formula	space group	theory	result
Ba4Bi5As2	P2/m	r2SCAN+rVV10	energy of the cheapest swap of two unlike atoms 0.24 eV
Cd7Zn24AlPTe31	Cm, monoclinic	HSEsol	formation energy -0.56 eV per atom